With rev-vdW-DF2, we obtain for RuO(C2H5)F3 adsorbed on Ru(0001) a net Bader charge on the adsorbate of -1.57 e, a work function change on adsorption (one adsorbate per 1.02 nm²) of 0.55 eV and a highest harmonic wavenumber of the adsorbate of 3007 cm-1.
With rev-vdW-DF2, we obtain for ZnCl adsorbed on Mo(110) (remark: some starts fell apart, so it may be short-lived) a net Bader charge on the adsorbate of -0.46 e, a work function change on adsorption (one adsorbate per 1.12 nm²) of -0.09 eV and a highest harmonic wavenumber of the adsorbate of 227 cm-1.
With r2SCAN+rVV10, we obtain for tricarbonyl(1,3-cyclohexadiene)ruthenium adsorbed on Si(100)-(2×1), with one Cl on each dimer atom (coverage 0.85 per nm², intact) a net Bader charge on the adsorbate of 0.01 e and a vacuum level shift on adsorption of 0.00 eV.
Calculations on Hf(OEt)4 adsorbed on TiN(111), with a full layer of O in the places of the next N (coverage 0.68 per nm², intact) with r2SCAN+rVV10 (remark: an idealized termination; at best metastable, as a reacted form is lower in r2SCAN+rVV10; a bond of the surface opens) yield a net Bader charge on the adsorbate of 0.25 e and a work function change on adsorption of -1.43 eV.
With rev-vdW-DF2, we obtain for H atom adsorbed on Ir(111) at a CO precoverage of 5.8 nm⁻² (1.03 nm² cell) a net Bader charge on the adsorbate of -0.07 e, a work function change on adsorption of 0.00 eV and a highest harmonic wavenumber of the adsorbate of 2104 cm-1.
Calculations on SiH2(NEt2)2 adsorbed on bare C54-TiSi2(001) (coverage 0.64 per nm², intact) with r2SCAN+rVV10 (remark: partly dissociated, with a bond stretched by over 18%; the thin slab distorts; the surface is metastable, as it has a lower form) yield a net Bader charge on the adsorbate of -0.78 e and a work function change on adsorption of -0.40 eV.
Calculations on CHCHC adsorbed on the Rh(111) surface precovered with 4.0 × 10^14 N atoms/cm² (1.01 nm² cell) with rev-vdW-DF2 yield a net Bader charge on the adsorbate of -0.41 e, a work function change on adsorption of -0.46 eV and a highest harmonic wavenumber of the adsorbate of 3025 cm-1.
Calculations on InMe3 adsorbed on α-cristobalite SiO2(101) with 2.4 OSiMe3 and 2.4 OH per nm² (coverage 0.61 per nm², intact) with r2SCAN+rVV10 (remark: distant slab atoms move, so it may depend on the cell's size; one of several forms of this termination) yield a net Bader charge on the adsorbate of 0.01 e and a vacuum level shift on adsorption of 0.24 eV.
With r2SCAN+rVV10, we obtain for InCl$_{3}$-adsorbed hydroxylated anatase TiO$_{2}$ (001) surface, 4.7 terminal OH groups/nm² (coverage 0.78 per nm², intact) (remark: the real surface's reconstruction is left out) a net Bader charge on the adsorbate of -0.04 e and a vacuum level shift on adsorption of 0.48 eV.
With rev-vdW-DF2, we obtain for W(110) with adsorbed cyclo-CCHCH(O)CHCH (remark: some starts fell apart, so it may be short-lived) a net Bader charge on the adsorbate of -1.89 e, a work function change on adsorption (one adsorbate per 1.14 nm²) of -0.51 eV and a highest harmonic wavenumber of the adsorbate of 3054 cm-1.
Calculations on SiHOH adsorbed on the Si-terminated (10$\bar{1}$1) surface of hexagonal MoSi$_{2}$ with rev-vdW-DF2 yield a net Bader charge on the adsorbate of -0.41 e, a work function change on adsorption (one adsorbate per 1.07 nm²) of -0.39 eV and a highest harmonic wavenumber of the adsorbate of 3512 cm-1.
With r2SCAN+rVV10, we obtain for clean NiAl(110) with adsorbed InCl$_{3}$ (coverage 1.08 per nm², intact) a net Bader charge on the adsorbate of -0.94 e and a work function change on adsorption of 0.85 eV.
Calculations on N$_{2}$O/CoSi$_{2}$(111), clean surface, Si-Co-Si trilayer termination (coverage 0.91 per nm², intact) with r2SCAN+rVV10 (remark: at best metastable, as a reacted form is lower in r2SCAN+rVV10) yield a net Bader charge on the adsorbate of -1.58 e and a work function change on adsorption of 0.12 eV.
With rev-vdW-DF2, we obtain for Co(CH$_{2}$CHCH$_{2}$) on Co/Si-terminated CoSi(100) a net Bader charge on the adsorbate of -0.34 e, a work function change on adsorption (one adsorbate per 1.17 nm²) of -0.34 eV and a highest harmonic wavenumber of the adsorbate of 3102 cm-1.
Calculations on H$_{2}$S on clean amorphous Al$_{2}$O$_{3}$ (coverage 0.90 per nm², intact) with r2SCAN+rVV10 (remark: one small patch, and a learned potential made the glass; at best metastable, as a reacted form is lower in r2SCAN+rVV10) yield a net Bader charge on the adsorbate of 0.01 e and a vacuum level shift on adsorption of -0.53 eV.